First-principles data

crystal; space group; case; theory; remark; formation energy [eV per atom]
Ru5CuAl6; Cmmm; -; DFT (PBEsol); -; -0.62
InAl2GaSe6; Cm; -; SevenNet-0 (machine-learned potential); doubtful: it relaxed to a cell whose proportions differ from the given one's by over 8%; -0.66
Pt3NiSi4; Pm; -; rSCAN; doubtful: it includes the strain energy of another functional's geometry; -0.59
SnGeRhVTe6; -; two-dimensional structure; optB86b-vdW; doubtful: it includes the strain energy of another functional's geometry; -0.06
LiLaSnP2; Pmmm; -; PET-OMat-S (machine-learned potential); -; -0.76
In2AsSb; P-4m2; -; DFT (PBEsol); -; -0.11
1T-TiSe2; -; -; r2SCAN+rVV10; -; -1.31
Sr2SnTiO6; I4/m; -; DFT (PBE); -; -2.66
InBNAs; R3m; -; PET-OMat-S (machine-learned potential); -; -0.10
Ge2SSe; Pmn21; -; DFT (PBE); doubtful: it includes the strain energy of another functional's geometry; -0.24
Au3Ag3Sn2; Pmm2; -; MACE-MPA-0 (machine-learned potential); -; -0.06
InGaSe3; R-3c; -; SevenNet-l3i5 (machine-learned potential); -; -0.31